DFT results

cubic LaZrMn4 [#216], superlattice, 1/1 stacking by PET-OMat-S (machine-learned potential) → Debye temperature from elastic constants 225.9 K
trigonal SrCaAg2AsP [#156], superlattice, 1/1 stacking by PBEsol → Debye temperature from elastic constants 297.5 K
orthorhombic TiRhCu2Ni2 [#44], superlattice, 1/1 stacking by PBEsol → Debye temperature from elastic constants 461.2 K
cubic Mo6MgCd [#200], superlattice, 1/1 stacking by PET-OMat-S (machine-learned potential) → Debye temperature from elastic constants 234.0 K
TaNb2SiGe [Cmmm], 2 + 2 superlattice by PET-MAD-S 1.6 (machine-learned potential) → Debye temperature from elastic constants 415.4 K
La2Ce2Au3Ga [Pmm2], 1 + 1 superlattice by PET-OMat-S (machine-learned potential) → Debye temperature from elastic constants 111.3 K
VPdPt [Pmmn], 2 + 2 superlattice by r2SCAN → Debye temperature from elastic constants 371.0 K
orthorhombic LaZrScSi [#38], superlattice, 1/1 stacking by PET-MAD-S 1.6 (machine-learned potential) → Debye temperature from elastic constants 256.9 K
monoclinic Fe3CuBi2Sb2Te4 [#6], superlattice, 1/1 stacking by SevenNet-0 (machine-learned potential) (remark: not the ground state; doubtful: it relaxed to a cell whose proportions differ from the given one's by over 8%) → Debye temperature from elastic constants 109.7 K
orthorhombic LaPdAlGa [#38], superlattice, 1/1 stacking by PET-MAD-S 1.6 (machine-learned potential) → Debye temperature from elastic constants 232.6 K
orthorhombic VCoSiGe [#25], superlattice, 1/1 stacking by PET-OMat-S (machine-learned potential) → Debye temperature from elastic constants 523.7 K
monoclinic Ti2HfTaC2N2 [#8], superlattice, 1/1 stacking by PET-OMAD-S (machine-learned potential) → Debye temperature from elastic constants 615.7 K
rhombohedral NbWB4 [#160], superlattice, 1/1 stacking by MACE-MPA-0 (machine-learned potential) → Debye temperature from elastic constants 752.6 K
tetragonal CoNiAu2Cu2In2 [#115], superlattice, 1/1 stacking by MACE-MPA-0 (machine-learned potential) (remark: not the ground state; doubtful: it relaxed to a cell whose proportions differ from the given one's by over 8%) → Debye temperature from elastic constants 204.9 K
trigonal MgZnS2 [#156], superlattice, 2/2 stacking by r2SCAN → Debye temperature from elastic constants 354.4 K
orthorhombic AgGaSeS [#25], superlattice, 1/1 stacking by LDA → Debye temperature from elastic constants 237.0 K
Ba2CPNIBr [Cm], 1 + 1 superlattice by PET-OMat-S (machine-learned potential) → Debye temperature from elastic constants 136.7 K
orthorhombic Mo2B3 [#63] by MACE-MPA-0 (machine-learned potential) → Debye temperature from elastic constants 768.1 K
FeCoNiPt [Pmm2], 1 + 1 superlattice by EAM (force field) → Debye temperature from elastic constants 294.5 K
FeCo4ZnGa2 [P4/mmm] by r2SCAN (remark: doubtful) → Debye temperature from elastic constants 444.2 K
orthorhombic TaTiCo2Pt2Al2 [#25], superlattice, 1/1 stacking by EAM (force field) → Debye temperature from elastic constants 292.4 K
AgNiIn2 [P-6m2] by PBEsol → Debye temperature from elastic constants 187.6 K
tetragonal BaSrCd2Bi2H2 [#99], superlattice, 1/1 stacking by PET-OMAD-S (machine-learned potential) → Debye temperature from elastic constants 186.6 K
orthorhombic Ir2Rh4Al3Ga3 [#47], superlattice, 1/1 stacking by PBEsol → Debye temperature from elastic constants 393.5 K